amorphous ternary oxide containing indium and zinc in a mole ratio of 1 to 3, O atom (bonded to 3 In; 3.15 Å from the defect) at an O vacancy holding two H (charge 0; as two H on metals; the missing O was bonded to 1 In and 3 Zn; nearest metals In at 2.0 Å, Zn at 2.1 Å, Zn at 2.1 Å, Zn at 2.3 Å and In at 3.3 Å)
functional: DFT (r2SCAN)
remark: not checked against measurements; a learned potential made the glass; with the core hole its sign may differ
initial-state O 1s binding-energy shift (relative to its element's mean in the defect-free film): -0.28 eV
initial-state O 1s binding-energy shift (relative to the same atom without the defect): 0.03 eV

amorphous In-Ga-Zn-O (In:Ga:Zn = 10:1:1), O atom (bonded to 3 In; 3.52 Å from the defect) at interstitial H (charge -1; as H on metal; nearest metals In at 1.8 Å, In at 2.6 Å, In at 2.9 Å, In at 3.0 Å and In at 3.1 Å)
functional: DFT (r2SCAN)
remark: not checked against measurements; a learned potential made the glass; the structure isn't a minimum in HSE06; usually not the lowest form at this charge; without the cell's charged background, about 0.2 eV higher per unit of positive charge; with the core hole its sign may differ
initial-state O 1s binding-energy shift (relative to its element's mean in the defect-free film): -0.20 eV
initial-state O 1s binding-energy shift (relative to the same atom without the defect): 0.13 eV

amorphous In-Ga-Zn oxide (In:Ga:Zn = 3:2:1), O atom (bonded to 2 In and 1 Ga; 3.11 Å from the defect) at an O vacancy (charge +2; the missing O was bonded to 1 In and 2 Ga; nearest metals In at 2.2 Å, Ga at 2.4 Å, Ga at 3.2 Å, In at 3.7 Å and Ga at 3.8 Å)
functional: DFT (r2SCAN)
remark: not checked against measurements; a learned potential made the glass; without the cell's charged background, about 0.2 eV higher per unit of positive charge; with the core hole its sign may differ
initial-state O 1s binding-energy shift (relative to its element's mean in the defect-free film): -0.22 eV
initial-state O 1s binding-energy shift (relative to the same atom without the defect): 0.05 eV

amorphous InGaZnO4, O atom (bonded to 1 Ga and 2 Zn; 1.65 Å from the defect) at interstitial H (charge +1; as a hydroxyl; nearest metals Zn at 2.6 Å, In at 2.6 Å, Ga at 2.6 Å, In at 2.7 Å and Zn at 2.8 Å)
functional: DFT (r2SCAN)
remark: not checked against measurements; a learned potential made the glass; includes a lasting rearrangement of the glass; without the cell's charged background, about 0.2 eV higher per unit of positive charge; with the core hole its sign may differ
initial-state O 1s binding-energy shift (relative to its element's mean in the defect-free film): -0.42 eV
initial-state O 1s binding-energy shift (relative to the same atom without the defect): -0.08 eV

amorphous ternary oxide containing gallium and zinc in a mole ratio of 1 to 2, O atom (bonded to 1 Ga and 2 Zn; 2.72 Å from the defect) at interstitial H (charge +1; as a hydroxyl; nearest metals Ga at 2.3 Å, Zn at 2.4 Å, Ga at 2.4 Å, Ga at 2.6 Å and Zn at 2.7 Å)
functional: DFT (r2SCAN)
remark: not checked against measurements; a learned potential made the glass; without the cell's charged background, about 0.2 eV higher per unit of positive charge; with the core hole its sign may differ
initial-state O 1s binding-energy shift (relative to its element's mean in the defect-free film): -0.33 eV
initial-state O 1s binding-energy shift (relative to the same atom without the defect): 0.06 eV

Ga$_2$O$_3$ (amorphous), O atom (bonded to 3 Ga; to 4 Ga without the defect; 2.73 Å from the defect) at an O vacancy (charge 0; the missing O was bonded to 3 Ga; nearest metals Ga at 1.6 Å, Ga at 1.7 Å, Ga at 1.8 Å, Ga at 3.2 Å and Ga at 3.4 Å)
functional: DFT (r2SCAN)
remark: not checked against measurements; a learned potential made the glass; with the core hole its sign may differ
initial-state O 1s binding-energy shift (relative to its element's mean in the defect-free film): -0.35 eV
initial-state O 1s binding-energy shift (relative to the same atom without the defect): -0.07 eV

amorphous ternary oxide containing indium and gallium in a mole ratio of 1 to 2, O atom (bonded to 1 In and 2 Ga; 3.77 Å from the defect) at interstitial H (charge -1; as H on metal; nearest metals In at 1.8 Å, In at 2.0 Å, Ga at 2.7 Å, Ga at 2.9 Å and Ga at 3.0 Å)
functional: DFT (r2SCAN)
remark: not checked against measurements; a learned potential made the glass; usually not the lowest form at this charge; without the cell's charged background, about 0.2 eV higher per unit of positive charge; with the core hole its sign may differ
initial-state O 1s binding-energy shift (relative to its element's mean in the defect-free film): -0.29 eV
initial-state O 1s binding-energy shift (relative to the same atom without the defect): -0.09 eV

amorphous In-Ga-Zn oxide (In:Ga:Zn = 2:1:1), O atom (bonded to 2 In and 2 Ga; to 1 In and 2 Ga without the defect; 2.59 Å from the defect) at an O vacancy with one H 2.3 Å away (charge -1; as H on metal; the missing O was bonded to 1 In and 2 Ga; the metals nearest to the vacant site are Ga at 1.7 Å, In at 1.7 Å, Ga at 2.2 Å, Zn at 3.2 Å and In at 3.2 Å)
functional: DFT (r2SCAN)
remark: not checked against measurements; a learned potential made the glass; it may ionize in a larger cell; metals trap two of the electrons, and in HSE06 such forms are almost never as stable as charge +1; without the cell's charged background, about 0.2 eV higher per unit of positive charge; with the core hole its sign may differ
initial-state O 1s binding-energy shift (relative to its element's mean in the defect-free film): 0.05 eV
initial-state O 1s binding-energy shift (relative to the same atom without the defect): 0.15 eV

amorphous In-Ga-Zn-O (In:Ga:Zn = 1:3:6), O atom (of a hydroxyl; neighbours Ga at 1.96 Å (which has 5 O), Zn at 2.00 Å (4 O); H at 0.976 Å; 0.98 Å from the defect) at interstitial H (charge +1; as a hydroxyl; nearest metals Ga at 2.4 Å, Zn at 2.6 Å, Zn at 2.6 Å, Ga at 2.8 Å and Zn at 3.1 Å)
functional: DFT (r2SCAN)
remark: not checked against measurements; a learned potential made the glass; without the cell's charged background, about 0.2 eV higher per unit of positive charge; with the core hole its sign may differ
initial-state O 1s binding-energy shift (relative to its element's mean in the defect-free film): 0.53 eV
initial-state O 1s binding-energy shift (relative to the same atom without the defect): 0.73 eV

amorphous In-Ga-Zn-O (In:Ga:Zn = 3:1:1), O atom (bonded to 3 In; to 3 In and 1 Ga without the defect; 1.97 Å from the defect) at an O vacancy (charge +2; the missing O was bonded to 2 In and 1 Ga; nearest metals Ga at 2.1 Å, In at 2.2 Å, In at 2.3 Å, In at 3.2 Å and Zn at 3.3 Å)
functional: DFT (r2SCAN)
remark: not checked against measurements; a learned potential made the glass; includes a lasting rearrangement of the glass; without the cell's charged background, about 0.2 eV higher per unit of positive charge; with the core hole its sign may differ
initial-state O 1s binding-energy shift (relative to its element's mean in the defect-free film): -0.11 eV
initial-state O 1s binding-energy shift (relative to the same atom without the defect): -0.12 eV

amorphous ternary oxide containing gallium and zinc in a mole ratio of 2 to 1, O atom (bonded to 3 Ga; 2.49 Å from the defect) at an O vacancy with one H 2.2 Å away (charge -1; as H on metal; the missing O was bonded to 2 Ga and 1 Zn; the metals nearest to the vacant site are Ga at 1.2 Å, Zn at 1.9 Å, Ga at 2.4 Å, Ga at 2.7 Å and Zn at 3.1 Å)
functional: DFT (r2SCAN)
remark: not checked against measurements; a learned potential made the glass; metals trap two of the electrons; without the cell's charged background, about 0.2 eV higher per unit of positive charge; with the core hole its sign may differ
initial-state O 1s binding-energy shift (relative to its element's mean in the defect-free film): -0.31 eV
initial-state O 1s binding-energy shift (relative to the same atom without the defect): -0.40 eV

amorphous ternary oxide containing indium and zinc in a mole ratio of 1 to 5, O atom (bonded to 1 In and 3 Zn; 3.49 Å from the defect) at interstitial H (charge -1; as H on metal; nearest metals Zn at 1.7 Å, Zn at 1.7 Å, Zn at 2.9 Å, Zn at 3.1 Å and Zn at 3.2 Å)
functional: DFT (r2SCAN)
remark: not checked against measurements; a learned potential made the glass; usually not the lowest form at this charge; without the cell's charged background, about 0.2 eV higher per unit of positive charge; with the core hole its sign may differ
initial-state O 1s binding-energy shift (relative to its element's mean in the defect-free film): -0.39 eV
initial-state O 1s binding-energy shift (relative to the same atom without the defect): 0.04 eV

amorphous ternary oxide containing gallium and zinc in a mole ratio of 5 to 1, interstitial H (charge +1)
functional: DFT (r2SCAN)
remark: not checked against measurements; a learned potential made the glass; without the cell's charged background, about 0.2 eV higher per unit of positive charge; with the core hole its sign may differ; some sites include a lasting rearrangement of the glass
initial-state O 1s binding-energy shift (averaged over the O other than a hydroxyl's within 4 Å of the defect, relative to the same atoms without it, mean over 33 sites): 0.12 eV
initial-state O 1s binding-energy shift (averaged over the O other than a hydroxyl's within 4 Å of the defect, relative to the same atoms without it, lowest of 33 sites): -0.13 eV
initial-state O 1s binding-energy shift (averaged over the O other than a hydroxyl's within 4 Å of the defect, relative to the same atoms without it, highest of 33 sites): 0.31 eV

amorphous ternary oxide containing indium and gallium in a mole ratio of 2 to 1, O atom (bonded to 4 In; 3.27 Å from the defect) at interstitial H (charge +1; as a hydroxyl; nearest metals In at 2.5 Å, Ga at 2.6 Å, In at 2.6 Å, Ga at 2.8 Å and In at 2.8 Å)
functional: DFT (r2SCAN)
remark: not checked against measurements; a learned potential made the glass; without the cell's charged background, about 0.2 eV higher per unit of positive charge; with the core hole its sign may differ
initial-state O 1s binding-energy shift (relative to its element's mean in the defect-free film): -0.14 eV
initial-state O 1s binding-energy shift (relative to the same atom without the defect): 0.01 eV

amorphous ternary oxide containing indium and gallium in a mole ratio of 1 to 1, O atom (bonded to 3 In; 2.53 Å from the defect) at an O vacancy holding two H (charge 0; as two H on metals; the missing O was bonded to 3 Ga; nearest metals Ga at 1.6 Å, Ga at 2.1 Å, Ga at 2.4 Å, In at 3.3 Å and Ga at 3.4 Å)
functional: DFT (r2SCAN)
remark: not checked against measurements; a learned potential made the glass; includes a lasting rearrangement of the glass; with the core hole its sign may differ
initial-state O 1s binding-energy shift (relative to its element's mean in the defect-free film): -0.75 eV
initial-state O 1s binding-energy shift (relative to the same atom without the defect): -0.47 eV

amorphous In-Ga-Zn-O (In:Ga:Zn = 2:1:2), O atom (bonded to 1 In and 3 Zn; 3.99 Å from the defect) at interstitial H (charge +1; as a hydroxyl; nearest metals Zn at 2.5 Å, In at 2.7 Å, Zn at 2.7 Å, In at 2.8 Å and In at 3.5 Å)
functional: DFT (r2SCAN)
remark: not checked against measurements; a learned potential made the glass; includes a lasting rearrangement of the glass; without the cell's charged background, about 0.2 eV higher per unit of positive charge; with the core hole its sign may differ
initial-state O 1s binding-energy shift (relative to its element's mean in the defect-free film): -0.14 eV
initial-state O 1s binding-energy shift (relative to the same atom without the defect): 0.00 eV

amorphous ternary oxide containing gallium and zinc in a mole ratio of 1 to 5, O atom (bonded to 1 Ga and 3 Zn; 3.32 Å from the defect) at interstitial H (charge +1; as a hydroxyl; nearest metals Ga at 2.4 Å, Zn at 2.4 Å, Zn at 2.5 Å, Ga at 2.6 Å and Zn at 2.7 Å)
functional: DFT (r2SCAN)
remark: not checked against measurements; a learned potential made the glass; without the cell's charged background, about 0.2 eV higher per unit of positive charge; with the core hole its sign may differ
initial-state O 1s binding-energy shift (relative to its element's mean in the defect-free film): 0.28 eV
initial-state O 1s binding-energy shift (relative to the same atom without the defect): -0.06 eV

amorphous ternary oxide containing indium and zinc in a mole ratio of 1 to 1, O atom (bonded to 1 In and 3 Zn; 3.71 Å from the defect) at an O vacancy (charge 0; the missing O was bonded to 1 In and 2 Zn; nearest metals Zn at 1.7 Å, In at 1.8 Å, Zn at 2.3 Å, Zn at 3.4 Å and Zn at 3.5 Å)
functional: DFT (r2SCAN)
remark: not checked against measurements; a learned potential made the glass; the structure isn't a minimum in HSE06; with the core hole its sign may differ
initial-state O 1s binding-energy shift (relative to its element's mean in the defect-free film): -0.41 eV
initial-state O 1s binding-energy shift (relative to the same atom without the defect): 0.01 eV

amorphous In-Ga-Zn-O (In:Ga:Zn = 2:1:3), O atom (bonded to 1 In, 1 Ga and 2 Zn; to 1 In, 1 Ga and 1 Zn without the defect; 2.73 Å from the defect) at interstitial H (charge -1; as H on metal; nearest metals Ga at 1.6 Å, Zn at 1.9 Å, Zn at 3.1 Å, In at 3.2 Å and In at 3.3 Å)
functional: DFT (r2SCAN)
remark: not checked against measurements; a learned potential made the glass; usually not the lowest form at this charge; includes a lasting rearrangement of the glass; without the cell's charged background, about 0.2 eV higher per unit of positive charge; with the core hole its sign may differ
initial-state O 1s binding-energy shift (relative to its element's mean in the defect-free film): 0.25 eV
initial-state O 1s binding-energy shift (relative to the same atom without the defect): 0.62 eV

amorphous ternary oxide containing indium and zinc in a mole ratio of 5 to 1, O atom (bonded to 3 In; 3.91 Å from the defect) at interstitial H (charge -1; as a hydroxyl; nearest metals In at 2.7 Å, In at 2.7 Å, In at 2.9 Å, In at 3.3 Å and In at 3.3 Å)
functional: DFT (r2SCAN)
remark: not checked against measurements; a learned potential made the glass; metals trap two of the electrons, and in HSE06 such forms are almost never as stable as charge +1; includes a lasting rearrangement of the glass; without the cell's charged background, about 0.2 eV higher per unit of positive charge; with the core hole its sign may differ
initial-state O 1s binding-energy shift (relative to its element's mean in the defect-free film): -0.17 eV
initial-state O 1s binding-energy shift (relative to the same atom without the defect): -0.21 eV

amorphous In-Zn oxide (In:Zn = 1:2), O atom (bonded to 2 In and 2 Zn; 3.73 Å from the defect) at an O vacancy holding two H (charge +2; as one H on metal and a hydroxyl; the missing O was bonded to 2 In and 2 Zn; nearest metals In at 2.1 Å, Zn at 2.1 Å, Zn at 2.4 Å, In at 2.8 Å and Zn at 3.0 Å)
functional: DFT (r2SCAN)
remark: not checked against measurements; a learned potential made the glass; without the cell's charged background, about 0.2 eV higher per unit of positive charge; with the core hole its sign may differ
initial-state O 1s binding-energy shift (relative to its element's mean in the defect-free film): 0.09 eV
initial-state O 1s binding-energy shift (relative to the same atom without the defect): -0.04 eV

amorphous In-Ga-Zn-O (In:Ga:Zn = 4:1:1), O atom (neighbours In at 2.02 Å (which has 5 O), In at 2.13 Å (5 O), In at 2.15 Å (5 O); 3.08 Å from the defect) at interstitial H (charge -1; as H on metal; nearest metals Zn at 1.8 Å, In at 1.8 Å, Zn at 3.2 Å, Ga at 3.4 Å and Ga at 3.7 Å)
functional: DFT (r2SCAN)
remark: not checked against measurements; a learned potential made the glass; usually not the lowest form at this charge; includes a lasting rearrangement of the glass; without the cell's charged background, about 0.2 eV higher per unit of positive charge; with the core hole its sign may differ
initial-state O 1s binding-energy shift (relative to its element's mean in the defect-free film): -0.52 eV
initial-state O 1s binding-energy shift (relative to the same atom without the defect): 0.29 eV

amorphous In-Ga oxide (In:Ga = 1:5), O atom (bonded to 1 In and 2 Ga; 3.28 Å from the defect) at an O vacancy (charge 0; the missing O was bonded to 3 Ga; nearest metals Ga at 1.7 Å, Ga at 2.2 Å, Ga at 2.2 Å, Ga at 3.4 Å and Ga at 3.5 Å)
functional: DFT (r2SCAN)
remark: not checked against measurements; a learned potential made the glass; includes a lasting rearrangement of the glass; with the core hole its sign may differ
initial-state O 1s binding-energy shift (relative to its element's mean in the defect-free film): 0.08 eV
initial-state O 1s binding-energy shift (relative to the same atom without the defect): -0.20 eV

amorphous In-Ga-Zn-O (In:Ga:Zn = 1:1:4), O atom (bonded to 1 In, 1 Ga and 2 Zn; to 1 Ga and 3 Zn without the defect; 2.77 Å from the defect) at interstitial H (charge -1; as H on metal; nearest metals Zn at 1.6 Å, Zn at 1.7 Å, Ga at 3.0 Å, Ga at 3.1 Å and Zn at 3.6 Å)
functional: DFT (r2SCAN)
remark: not checked against measurements; a learned potential made the glass; usually not the lowest form at this charge; without the cell's charged background, about 0.2 eV higher per unit of positive charge; with the core hole its sign may differ
initial-state O 1s binding-energy shift (relative to its element's mean in the defect-free film): -0.25 eV
initial-state O 1s binding-energy shift (relative to the same atom without the defect): -0.18 eV